Computed values

Within r2SCAN, for its lowest face, B3Mn2 (Cmcm) is found to have a surface formation energy per unit area of 1.89 J m-2 and a work function of 4.82 eV. Within r2SCAN+rVV10, for its lowest face, BeTe2Zn (I-42d) is found to have a surface formation energy per unit area of 0.50 J m-2 and an ionization potential of the surface of 5.47 eV. C3HfTa2 (P-3m1) was studied in r2SCAN, for its lowest face, where its surface formation energy per unit area equals 1.79 J m-2 and its work function equals 3.38 eV. Within r2SCAN, for its lowest face, AsS2Sc4 (Cmcm) is found to have a surface formation energy per unit area of 0.90 J m-2 and a work function of 3.14 eV. BiLa2 (I4/mmm) was studied in r2SCAN+rVV10, for its lowest face, where its surface formation energy per unit area equals 0.77 J m-2 and its work function equals 2.44 eV. BBr5Pr4 (C2/m) was studied in r2SCAN+rVV10, for its lowest face, where its surface formation energy per unit area equals 0.23 J m-2 and its work function equals 3.10 eV. Within r2SCAN, for its lowest face, τ-boride B6Co20Ti3 is found to have a surface formation energy per unit area of 2.63 J m-2 and a work function of 4.59 eV. Within r2SCAN, for its lowest face, NTaTi (P3m1) is found to have a surface formation energy per unit area of 2.24 J m-2 and a work function of 3.94 eV. Within r2SCAN+U, for its lowest face, ilmenite-type CuO3V (R-3) is found to have a surface formation energy per unit area of 0.50 J m-2 and an ionization potential of the surface of 5.26 eV. Within r2SCAN, for its lowest face, In6O12Te (R-3) is found to have a surface formation energy per unit area of 0.84 J m-2 and an ionization potential of the surface of 7.16 eV. Within r2SCAN, for its lowest face, NaP2Tc3 (C2/m) is found to have a surface formation energy per unit area of 0.38 J m-2 and a work function of 2.74 eV. Within r2SCAN+rVV10, for its lowest face, In3Te2Se2 (R-3m) is found to have a surface formation energy per unit area of 0.15 J m-2 and a work function of 5.00 eV.